When CuRhIrS4 (space group Imma, orthorhombic) is calculated with r2SCAN, the permittivity at 633 nm (ε1) is 13 and the permittivity at 633 nm (ε2) is 6.8.
When Zr2PtAl2 (space group P4/mbm) is calculated with r2SCAN, the states at Fermi level with spin-orbit coupling is 0.32 per eV per atom and the cohesive energy with spin-orbit coupling is 5.56 eV/atom.
We ran r2SCAN on MgCu2P4 (space group Fddd, orthorhombic) and found that its bulk over shear modulus is 2.05, its longitudinal sound speed is 6.19 km/s, its transverse sound speed is 3.36 km/s, its mean sound speed is 3.75 km/s, its Debye temperature is 438 K and its minimum lattice thermal conductivity is 1.1 W/(m K).
When KEuS2 (space group R-3m, rhombohedral) is calculated with r2SCAN+rVV10, the permittivity at 633 nm (ε1) is 3.8 and the permittivity at 633 nm (ε2) is 1.9.